First-principles data

1. hexagonal Ru (space group P6<sub>3</sub>/mmc, no. 194), interstitial O paired with Mo substituting for Ru, 96-site supercell: RPBE on rescaled r2SCAN geometries (remark: not checked against measurements; only an order of magnitude, with no vibrational entropy) log10 of the equilibrium association constant K = [XY]/([X][Y]) in dilute solution at 100 °C (pair and free-solute concentrations per host atom) 6.8, log10 of the equilibrium association constant K = [XY]/([X][Y]) in dilute solution at 400 °C (pair and free-solute concentrations per host atom) 4.0
2. orthorhombic Ni1 Si1 (space group Pnma, no. 62), interstitial H paired with Pt substituting for Ni, MnP type structure, 96-site supercell: r2SCAN (remark: not checked against measurements; only an order of magnitude, with no vibrational entropy) log10 of the equilibrium association constant K = [XY]/([X][Y]) in dilute solution at 100 °C (pair and free-solute concentrations per host atom) 0.9, log10 of the equilibrium association constant K = [XY]/([X][Y]) in dilute solution at 400 °C (pair and free-solute concentrations per host atom) 0.9
3. Cu (space group Fm-3m), Mn-Ru pair (Mn on Cu's site and Ru on Cu's site), 108-site supercell: PBEsol on rescaled r2SCAN geometries (remark: not checked against measurements; only an order of magnitude, with no vibrational entropy) log10 of the equilibrium association constant K = [XY]/([X][Y]) in dilute solution at 100 °C (pair and free-solute concentrations per host atom) 4.9, log10 of the equilibrium association constant K = [XY]/([X][Y]) in dilute solution at 400 °C (pair and free-solute concentrations per host atom) 3.2
4. cubic Rh (space group Fm-3m, no. 225), interstitial O paired with Cu substituting for Rh, 108-site supercell: RPBE on rescaled r2SCAN geometries (remark: not checked against measurements; only an order of magnitude, with no vibrational entropy) log10 of the equilibrium association constant K = [XY]/([X][Y]) in dilute solution at 100 °C (pair and free-solute concentrations per host atom) 4.6, log10 of the equilibrium association constant K = [XY]/([X][Y]) in dilute solution at 400 °C (pair and free-solute concentrations per host atom) 2.8
5. cubic Al (space group Fm-3m, no. 225), F-N complex (off-center substitutional F at the Al site, interstitial N), 108-site supercell: RPBE on rescaled r2SCAN geometries (remark: not checked against measurements; may include binding to the vacancy beside F; the interaction reaches far, so further shells and periodic images may matter; only an order of magnitude, with no vibrational entropy) log10 of the equilibrium association constant K = [XY]/([X][Y]) in dilute solution at 100 °C (pair and free-solute concentrations per host atom) 4.6, log10 of the equilibrium association constant K = [XY]/([X][Y]) in dilute solution at 400 °C (pair and free-solute concentrations per host atom) 2.9